Computed values

Cu1 Ni1 (space group Pnma) was studied in HSEsol, where its magnetic moment equals 0.44 μB/atom.